Calculated properties

Q: What does r2SCAN meta-GGA give for the RuCoGa₂(110) surface (Fm-3m) (6.2 Å slab)?
A: The density of states within about 0.2 eV of the Fermi level is 0.530 states/eV per atom, the spin polarisation near the Fermi level is -6.06 % and the largest spin moment on one atom is 1.622 μB.

Task: estimate the r2SCAN+rVV10 result for Mg₂GeSiO₆ (P2₁/c).
Answer: calculated band gap 5.10 eV

Q: What does SevenNet-l3i5 (machine-learned potential) give for Cs₂Ga₂As₂O (C2/m)?
A: The bulk modulus is 19 GPa.

Q: What does revTPSS give for the In₂PAs(110) surface (Pmn2₁) (8.2 Å slab)?
A: The ionization potential is 4.88 eV.

Q: What does MS-B86bl give for Mo substituting for Fe in Nb2V3Fe (R-3m) (1 in 4)?
A: The density of states within about 0.4 eV of the Fermi level is 0.866 states/eV per atom.

Q: What does HSE06 hybrid DFT give for the (100) surface of Y2Pd2Al (P4/mbm) (11.1 Å film)?
A: The density of states within about 0.2 eV of the Fermi level is 0.471 states/eV per atom.

Q: What does MACE-MPA-0 (machine-learned potential) give for Fe₂Sc₄SiGe₃ (Cm)?
A: The volume is 17.1 Å³/atom.

Task: estimate the r2SCAN meta-GGA result for the LuAu₄(100) surface (I4/m) (9.9 Å slab).
Answer: mean distance to the nearest neighbour 2.860 Å, distance between the film's outermost nuclei 8.926 Å and shortest distance between two atoms 2.802 Å

Task: estimate the r2SCAN meta-GGA result for the Rb₂TeAt₆(101) surface (I4/m) (6.7 Å slab).
Answer: ionization potential 5.73 eV

Task: estimate the r2SCAN+D3(BJ) result for a sheet of ZrSn₂S₆ (P-31m) (2-layer slab).
Answer: ionization potential 7.05 eV

Q: What does HSE06+D3 give for InGaTe₅ (Cmc2₁)?
A: The calculated band gap is 1.34 eV.

Task: estimate the r2SCAN meta-GGA result for Cd3Hg2Se2Te3 (Cm).
Answer: calculated band gap 0.29 eV

Q: What does optPBE-vdW give for a neutral Pd-on-Sb antisite (5-fold site) in La2Pd4BiSb3 (P-4m2) (30-atom cell)?
A: The density of states within about 0.4 eV of the Fermi level is 0.505 states/eV per atom.

Q: What does r2SCAN+D3(BJ) give for the neutral point defect V_Te (next to 1 In) in BiInTe₃ (P-1) (30-atom supercell)?
A: The calculated widest gap near the Fermi level is 0.803 eV and the calculated gap between filled and empty levels is 0.803 eV.

As measured, undoped CdSnO3 (ilmenite, R-3) has a band gap of 3.07 eV.
Task: estimate the r2SCAN meta-GGA result for Cu substituting for Cd in ilmenite CdSnO3 (R-3) (1 in 8).
Answer: calculated widest gap near the Fermi level 0.969 eV and calculated gap between filled and empty levels 0.000 eV

Q: What does HSE06 hybrid DFT give for the BaOsFeO₆(11-20) surface (P312) (10.2 Å slab) (remark: doubtful)?
A: The magnetic moment is 0.11 μB/atom.